Calculated properties

formula, symmetry, case, method, result
orthorhombic Y4IrCu3, Pmm2, -, "r2SCAN, from the Fermi surface", average Drude plasma frequency 3.40 eV
cubic Sr6ZrO8, Fm-3m, -, HSE06 hybrid DFT, theoretical minimum direct energy gap 5.39 eV; theoretical energy gap including spin-orbit interaction 5.36 eV
hexagonal Hf5Si3, P63/mcm, C in an interstitial position, r2SCAN meta-GGA, C binding energy (one added atom) 2.11 eV; relaxation volume of one C interstitial -0.3 Å³; net cell magnetic moment change ΔM for one added C atom 0.00 Bohr magnetons
MgCr2O4, Fd-3m, -, r2SCAN+U, shear modulus μ 77 GPa; Young's modulus 202 GPa